* cubic InSb in F-43m, He interstitial at the (111) intrinsic stacking fault, q = 0, with respect to the lowest-energy site in the bulk: PBEsol on rescaled r2SCAN geometries (VASP) (remark: not checked against measurements) relative energy of the site coordinated by 3 In and 3 Sb atoms, 2.0 Å from the fault centre towards the anion-terminated face -0.101 eV
* GaAs in F-43m, Mg on Ga's site at the coherent twin boundary on (111), a rotation twin, charge -1, relative to its site in the bulk on the polar fault's lower-energy side: r2SCAN (VASP) (remark: not checked against measurements; uncertain by about 0.005 eV from the potential step across the fault) segregation energy E_seg (negative if favourable) in locally hexagonal stacking, 1.2 Å from the fault centre on the anion-face side -0.024 eV, E_site at d = 2.0 Å from the fault center (cation-face side, cubic layer) -0.014 eV, relative energy of the site in a cubic-stacked layer 4.5 Å from the fault centre towards the anion-terminated face -0.002 eV, E_site at d = 5.3 Å from the fault center (cation-face side, cubic layer) 0.002 eV
* cubic InAs in F-43m, Na interstitial at the (111) intrinsic stacking fault, +1 charge state, referenced to its preferred bulk site on the energetically favored side of the polar fault: r2SCAN (VASP) (remark: not checked against measurements; uncertain by about 0.005 eV from the potential step across the fault) site energy at 11.9 Å from the fault center toward the cation face, next to 4 In and 6 As 0.104 eV, relative energy of the site coordinated by 4 In and 6 As atoms, 12.8 Å from the fault centre towards the anion-terminated face 0.132 eV
* cubic Ge in Fd-3m, Sn_Ge at the (111) extrinsic stacking fault, q = 0, with respect to the same defect in the bulk: r2SCAN (VASP) (remark: not checked against measurements) E_site at d = 1.2 Å from the fault center (cubic layer) -0.012 eV, site energy at 2.0 Å from the fault center (hexagonal stacking) -0.031 eV, site energy at 4.5 Å from the fault center (hexagonal stacking) -0.032 eV, E_site at d = 5.3 Å from the fault center (cubic layer) -0.014 eV, E_site at d = 8.6 Å from the fault center (cubic layer) 0.002 eV
* cubic Al in Fm-3m, Au_Al at the (111) CTB, bulk site taken as the zero of energy: r2SCAN (VASP) (remark: not checked against measurements) site energy at 0.0 Å from the fault center (hexagonal stacking) -0.025 eV, E_site at d = 2.3 Å from the fault center (cubic layer) 0.070 eV, E_site at d = 4.6 Å from the fault center (cubic layer) -0.021 eV, E_site at d = 6.9 Å from the fault center (cubic layer) -0.005 eV
* cubic Ru in Fm-3m, Ru-site Ti at the (111) ISF, bulk site taken as the zero of energy: PBEsol on rescaled r2SCAN geometries (VASP) (remark: not checked against measurements) site energy at 1.1 Å from the fault center (hexagonal stacking) 0.135 eV, E_site at d = 3.2 Å from the fault center (cubic layer) 0.012 eV, E_site at d = 5.4 Å from the fault center (cubic layer) -0.066 eV
* cubic Cu in Fm-3m, indium as a solute on the (111) face, with respect to substitutional In on a mid-terrace top-layer Cu site, unreconstructed stepped (332) surface with 11.7 Å wide terraces separated by close-packed, {111}-microfaceted B steps, one In every 7.6 Å along the step direction: PBEsol (remark: not checked against measurements; sensitive to the k-mesh) relative energy of the solute on a step-edge Cu lattice site -0.18 eV, E_site (solute replacing top-layer Cu at the step foot) 0.72 eV, site energy as a step-attached adatom (extra Cu atom referenced to the bulk) 0.08 eV, site energy as a terrace adatom (extra Cu atom referenced to the bulk) 0.61 eV
* cubic GaSb in F-43m, substitutional Si on the Ga sublattice at an anti-phase boundary on (110), q = +1, with respect to the same defect in the bulk: HSE06 on r2SCAN geometries (VASP) (remark: not checked against measurements) site energy ΔE with a coordination shell of 1 Ga and 3 Sb, 1.0 Å from the central plane of the planar defect -0.213 eV, relative energy of the site adjacent to 4 antimony atoms at a distance of 3.3 Å from the middle of the fault 0.019 eV
* hexagonal SiC in P63mc, Sn_Si at the (0001) double Shockley stacking fault (2SSF) of type (6,2), 4H crystal, Zhdanov numbers ordered toward the Si face, Q = 0, vs. the same defect on a hexagonal bulk site: PBEsol on rescaled r2SCAN geometries (VASP) (remark: not checked against measurements) relative energy of the site in a cubic-stacked layer 0.9 Å from the fault centre towards the anion-terminated face 0.037 eV, E_site at d = 1.6 Å from the fault center (cation-face side, cubic layer) 0.036 eV
* cubic Ag in Fm-3m, Ag-site Ga at the (111) ISF, bulk site taken as the zero of energy: r2SCAN (VASP) (remark: not checked against measurements) site energy at 1.2 Å from the fault center (hexagonal stacking) -0.017 eV, E_site at d = 3.6 Å from the fault center (cubic layer) 0.001 eV, E_site at d = 5.9 Å from the fault center (cubic layer) 0.002 eV, E_site at d = 10.7 Å from the fault center (cubic layer) 0.000 eV
* cubic Si in Fd-3m, Si-site Ge at the (111) ISF, q = 0, with respect to the same defect in the bulk: r2SCAN (VASP) (remark: not checked against measurements) site energy at 0.4 Å from the fault center (hexagonal stacking) -0.010 eV, site energy at 2.8 Å from the fault center (hexagonal stacking) -0.012 eV, E_site at d = 3.6 Å from the fault center (cubic layer) 0.003 eV, E_site at d = 5.9 Å from the fault center (cubic layer) 0.002 eV, E_site at d = 9.8 Å from the fault center (cubic layer) 0.000 eV
* cubic AlSb in F-43m, Al-site C at the (111) ISF, charge state +1, relative to its bulk site on the lower-energy side of the polar fault: PBEsol on rescaled r2SCAN geometries (VASP) (remark: not checked against measurements; uncertain by about 0.005 eV from the potential step across the fault) segregation energy in a hexagonally stacked layer 0.5 Å from the fault centre towards the cation face 0.007 eV, segregation energy E_seg (negative if favourable) in locally hexagonal stacking, 3.1 Å from the fault centre on the anion-face side 0.043 eV, E_site at d = 4.0 Å from the fault center (cation-face side, cubic layer) -0.018 eV
* cubic GaP in F-43m, Ga-site Ge at the (111) ISF, charge state +1, relative to its bulk site on the lower-energy side of the polar fault: r2SCAN (VASP) (remark: not checked against measurements; uncertain by about 0.005 eV from the potential step across the fault) segregation energy in a hexagonally stacked layer 0.4 Å from the fault centre towards the cation face 0.001 eV, segregation energy E_seg (negative if favourable) in locally hexagonal stacking, 2.8 Å from the fault centre on the anion-face side 0.007 eV, E_site at d = 3.6 Å from the fault center (cation-face side, cubic layer) -0.004 eV, relative energy of the site in a cubic-stacked layer 5.9 Å from the fault centre towards the anion-terminated face 0.002 eV, E_site at d = 9.9 Å from the fault center (cation-face side, cubic layer) 0.003 eV
* cubic Al3Sc in Pm-3m, substitutional W on the Al sublattice at an anti-phase boundary on (111), displacement vector 1/2[1-10], relative to its bulk site: RPBE on rescaled r2SCAN geometries (VASP) (remark: not checked against measurements) site energy ΔE with a coordination shell of 8 Al and 4 Sc, 1.1 Å from the central plane of the planar defect -0.016 eV, site energy ΔE with a coordination shell of 9 Al and 3 Sc, 1.1 Å from the central plane of the planar defect -0.830 eV
* cubic C in Fd-3m, C-site Tl at the (111) ISF, q = -1, with respect to the same defect in the bulk: HSE06 on r2SCAN geometries (VASP) (remark: not checked against measurements) site energy at 0.3 Å from the fault center (hexagonal stacking) -1.070 eV, site energy at 1.8 Å from the fault center (hexagonal stacking) -0.425 eV
* cubic BAs in F-43m, Sb_As at the (111) CTB, rotation-type twin, net charge 0, vs. the equivalent bulk site: PBEsol on rescaled r2SCAN geometries (VASP) (remark: not checked against measurements) segregation energy in a hexagonally stacked layer 1.1 Å from the fault centre towards the cation face -0.059 eV, relative energy of the site in a cubic-stacked layer 1.7 Å from the fault centre towards the anion-terminated face -0.023 eV
* cubic InP in F-43m, Ge_In at the (111) CTB, rotational twin, q = +1, referenced to the corresponding bulk site on the polar fault's low-energy side: HSE06 on r2SCAN geometries (VASP) (remark: not checked against measurements; uncertain by about 0.005 eV from the potential step across the fault) segregation energy E_seg (negative if favourable) in locally hexagonal stacking, 1.3 Å from the fault centre on the anion-face side 0.028 eV, E_site at d = 2.1 Å from the fault center (cation-face side, cubic layer) -0.004 eV
* cubic Mo in Im-3m, tin as a solute on the (110) face, one Sn solute per 8.1 Å of ledge, unreconstructed vicinal (5 4 -1) face with ledges along [1-11] and terraces 11.5 Å across, energy zero taken as Sn embedded mid-terrace in the top layer, replacing one Mo: r2SCAN+rVV10 on rescaled PBEsol geometries (remark: not checked against measurements) relative energy of the solute on a step-edge Mo lattice site -0.25 eV, E_site (solute replacing top-layer Mo at the step foot) 1.37 eV, site energy as a step-attached adatom (extra Mo atom referenced to the bulk) -0.03 eV, site energy as a terrace adatom (extra Mo atom referenced to the bulk) 0.82 eV